DFT results

Task: estimate the r2SCAN on HSE06 geometries result for a pair made of hafnium at the silicon position and sulfur at the oxygen position in α-quartz silicon dioxide [#154] (charge +3, spin 1/2, about C1 symmetry, nucleus: O with 2 Si at 1.59 to 1.64 Å, 3.01 Å from the atom with the most spin).
Answer: quadrupolar coupling constant χ of oxygen-17 -5.65 MHz and N↑ − N↓ in the atom's Voronoi cell 0.013 electrons

Q: What does r2SCAN on HSE06 geometries give for a pair made of lanthanum at the zirconium position and lanthanum at the zirconium position in monoclinic zirconium oxide [#14] (charge -1, spin 1/2, about C1 symmetry, nucleus: O with 3 Zr at 2.05 to 2.18 Å, 2.84 Å from the atom with the most spin) (remark: this charge is never the stable one)?
A: The quadrupolar coupling constant χ of oxygen-17 is 1.10 MHz and the N↑ − N↓ in the atom's Voronoi cell is 0.035 electrons.

Task: estimate the r2SCAN on HSE06 geometries result for silver at the hafnium position in ordered Hf0.5Zr0.5O2 [#7] (polar orthorhombic phase, Hf and Zr in alternate (001) planes, charge -2, spin 1/2, about C1 symmetry, nucleus: O with 2 Zr at 2.12 to 2.19 Å, 1 Hf at 2.19 Å and 1 Ag at 2.21 Å, 2.21 Å from the atom with the most spin) (remark: the sign means little, as η is near 1).
Answer: quadrupolar coupling constant χ of oxygen-17 1.34 MHz

Q: What does r2SCAN on HSE06 geometries give for a pair made of hafnium at the aluminum position and hydrogen in an interstitial position in alpha-aluminium oxide [#167] (charge -1, spin 1/2, about C1 symmetry, nucleus: O with 3 Al at 1.81 to 1.91 Å and 1 Hf at 2.09 Å, 2.09 Å from the atom with the most spin) (remark: the sign means little, as η is near 1)?
A: The quadrupolar coupling constant χ of oxygen-17 is 2.67 MHz.

Task: estimate the r2SCAN on HSE06 geometries result for a pair made of indium at the hafnium position and sulfur at the oxygen position in m-hafnium dioxide (charge 0, spin 1/2, on the O site with 3 Hf at a mean 2.08 Å, about C1 symmetry, nucleus: O with 3 Hf at 2.08 to 2.14 Å, 2.99 Å from the atom with the most spin) (remark: this charge is never the stable one).
Answer: quadrupolar coupling constant χ of oxygen-17 1.65 MHz and N↑ − N↓ in the atom's Voronoi cell 0.030 electrons

Task: estimate the r2SCAN on HSE06 geometries result for rhodium at the magnesium position in magnesia (charge +2, spin 1/2, about D4h symmetry, nucleus: O with 1 Rh at 1.99 Å and 5 Mg at 2.15 to 2.29 Å, 1.99 Å from the atom with the most spin, mean of 4 alike).
Answer: quadrupolar coupling constant χ of oxygen-17 -5.11 MHz and N↑ − N↓ in the atom's Voronoi cell 0.074 electrons

Task: estimate the r2SCAN on HSE06 geometries result for a pair made of iron at the gallium position and lithium at the gallium position in β-gallia (charge -2, spin 5/2, on the Ga site with 6 O at a mean 2.00 Å and the Ga site with 6 O at a mean 2.00 Å, about C1 symmetry, nucleus: O with 2 Ga at 1.82 to 1.92 Å and 1 Fe at 2.03 Å, 2.03 Å from the atom with the most spin).
Answer: quadrupolar coupling constant χ of oxygen-17 4.28 MHz and N↑ − N↓ in the atom's Voronoi cell 0.111 electrons

Q: What does r2SCAN on HSE06 geometries give for a pair made of fluorine at the oxygen position and lanthanum at the hafnium position in hafnon (hafnium orthosilicate) (charge -1, spin 1/2, about Cs symmetry, nucleus: O with 1 Si at 1.64 Å and 2 Hf at 2.08 to 2.18 Å, 1.64 Å from the atom with the most spin) (remark: this charge is never the stable one)?
A: The quadrupolar coupling constant χ of oxygen-17 is -2.45 MHz and the N↑ − N↓ in the atom's Voronoi cell is 0.071 electrons.

Q: What does PBEsol on HSE06 geometries give for a pair made of nitrogen at the oxygen position and nitrogen at the oxygen position in zircon (ZrSiO4) (charge -1, spin 1/2, about C1 symmetry, nucleus: O with 1 Si at 1.62 Å and 2 Zr at 2.21 to 2.24 Å, 2.87 Å from the atom with the most spin) (remark: this charge is never the stable one; the sign means little, as η is near 1)?
A: The quadrupolar coupling constant χ of oxygen-17 is 2.36 MHz.

Q: What does DD-PBE0 on HSE06 geometries give for a pair made of magnesium at the titanium position and a vacancy on the oxygen sublattice in rutile (titania) (charge -1, spin 1/2, about C1 symmetry, nucleus: O with 2 Ti at 1.83 to 1.97 Å and 1 Mg at 1.97 Å, 1.97 Å from the atom with the most spin) (remark: the sign means little, as η is near 1)?
A: The quadrupolar coupling constant χ of oxygen-17 is -1.93 MHz.

Task: estimate the r2SCAN on HSE06 geometries result for a pair made of hydrogen in an interstitial position and hydrogen in an interstitial position in alpha-quartz germanium oxide [#152] (charge +1, spin 1/2, about C1 symmetry, nucleus: O with 2 Ge at 1.75 to 1.79 Å, 1.79 Å from the atom with the most spin) (remark: this charge is never the stable one).
Answer: quadrupolar coupling constant χ of oxygen-17 6.24 MHz and N↑ − N↓ in the atom's Voronoi cell 0.187 electrons